[PET-MAD-S 1.6+D3(BJ) (machine-learned potential)] AtBr2Cl (Cmc21, #36): bulk elastic modulus = 13 GPa
[EAM (force field)] Pd5Au7 (C2/m, #12): bulk elastic modulus = 174 GPa
[DFT (LDA)] Rb2TeCl4I2 (I4/m, #87): bulk elastic modulus = 24 GPa
[SevenNet-0 (machine-learned potential)] PdFe5Pt (Cm, #8): bulk elastic modulus = 160 GPa
[hybrid DFT (HSE06)] Zr2Si2TeSe (P4mm): bulk elastic modulus = 60 GPa
[hybrid DFT (HSE06)] MoCuAl2 (P4/mmm, #123): bulk elastic modulus = 157 GPa
[PET-OMat-S (machine-learned potential)] Ni9GeSb2 (P4/mmm): bulk elastic modulus = 175 GPa
[DFT (PBEsol)] WRuGe2 (Fm-3m, #225): bulk elastic modulus = 224 GPa
[PET-OMat-S (machine-learned potential)] PtCo8 (I4/mmm, #139): bulk elastic modulus = 169 GPa
[DFT (PBEsol)] ZnHgGe2P2As2 (P1, #1): bulk elastic modulus = 72 GPa
[DFT (PBEsol)] ScZrZn2 (Cmcm): bulk elastic modulus = 100 GPa
[PET-OMat-S (machine-learned potential)] Ga3SiCP3 (Pm): bulk elastic modulus = 93 GPa